Calculated properties

Crystal, Symmetry, Functional, Remark, Calculated band gap E_g [eV]
CaSmNiFeO6, Pc, HSE06, 4f levels left out, 1.1
MnCr2VTe6, R-3, SCAN, -, 0.0